Computed values

According to LDA+SOC, elpasolite Rb2NaInF6 has a calculated band-gap energy of 5.64 eV.

According to r2SCAN+D3(BJ), LiRhS2 (P-3m1) (+3% shear deformation between [0001] and [1-100]) has a calculated band-gap energy of 1.02 eV.